{"formula": "V6RhCu", "sg": "Pm-3, No. 200", "case": "neutral vanadium antisite on the copper site, 32-atom cell, from the pure elements", "xc": "PBEsol", "ΔEf [eV]": -0.4}
{"formula": "NbVB2", "sg": "I41md, No. 109", "xc": "PET-OMat-S (machine-learned potential)", "energy relative to the composition-weighted average of VB and NbB in their I41/amd forms [meV/atom]": 55.23}
{"formula": "titanium aluminide (TiAl)", "sg": "Pmma, No. 51", "case": "(010) face, 17.4 Å film", "xc": "mBEEF", "remark": "doubtful: it includes the strain energy of another functional's geometry", "surface formation energy [J/m²]": 1.6}
{"formula": "LaFeO3", "sg": "Pnma", "case": "Br substituting for O (5-fold site), 1 in 24", "xc": "HISS", "remark": "doubtful", "total spin magnetic moment of the cell [μ_B]": 25}
{"formula": "CoPt7Ni6", "sg": "C2/m", "case": "Pd substituting for Pt (site 1 of 4), 1 in 21", "xc": "PET-OMat-S (machine-learned potential)", "energy of substitution [eV]": 0.2}
{"formula": "Be3HgMgZnTe6", "sg": "Cm, No. 8", "xc": "HSE06", "electron effective mass [m_e]": 0.41}
{"formula": "Sr2MnO3F", "sg": "P4/nmm", "case": "K substituting for Sr (next to 5 F and 4 O), 12.5% K", "xc": "r2SCAN", "remark": "not the ground state", "unit-cell parameter a [Å]": 3.815, "c [Å]": 13.15, "doped-site bond distance d_avg, averaged over the 9 nearest neighbours [Å]": 2.697, "relative variation of the volume per atom [%]": -0.999}
{"formula": "MgCdZn2Te4(11-20)", "sg": "P3m1, No. 156", "case": "6.6 Å film", "xc": "HSE06", "surface formation energy [J/m²]": 0.2}
{"formula": "MnFeBr4", "sg": "R-3m", "case": "neutral Fe vacancy, 24-atom cell", "xc": "r2SCAN", "DOS within ~0.4 eV of EF [states/eV per atom]": 0.323, "spin polarization P close to the Fermi level [%]": -19.81, "total spin magnetic moment of the cell [μ_B]": 33.99, "largest single-site spin moment (m_max) [μ_B]": 4.598}
{"formula": "Cs2RuF2I3Br", "sg": "Fmm2, No. 42", "xc": "optB88-vdW", "remark": "doubtful: it includes the strain energy of another functional's geometry", "energy relative to the composition-weighted average of Cs2RuF2Br4 and Cs2RuF2I4 in their I4/mmm forms [meV/atom]": 5.065}
{"formula": "V4In2CN", "sg": "P-3m1", "case": "(10-10) surface, 7.8 Å film", "xc": "PBEsol", "surface formation energy [J/m²]": 2.5}
{"formula": "Rh5AgIn4", "sg": "P4/mmm, No. 123", "xc": "PET-MAD-S 1.6 (machine-learned potential)", "remark": "without LO-TO splitting", "ω_max(Γ) [cm⁻¹]": 202}
{"formula": "Pd3Au3Ag", "sg": "P63/m", "case": "neutral Au-on-Pd antisite, 28-atom cell, from the pure elements", "xc": "PBEsol", "ΔEf [eV]": -0.1}
{"formula": "C15 TiCo2", "sg": "Fd-3m, No. 227", "case": "substitutional silver on the titanium site (AgTi), 1 in 16", "xc": "r2SCAN", "DOS within ~0.4 eV of EF [states/eV per atom]": 1.295}
{"formula": "Sc2HfCu(110)", "sg": "P4/mmm, No. 123", "case": "6.7 Å film", "xc": "LDA", "remark": "doubtful: it includes the strain energy of another functional's geometry", "surface formation energy [J/m²]": 1.6}
{"formula": "Sr4YTe5(110)", "sg": "I4/m, No. 87", "case": "21.7 Å film", "xc": "MS0", "DOS within ~0.2 eV of EF [states/eV per atom]": 0.327}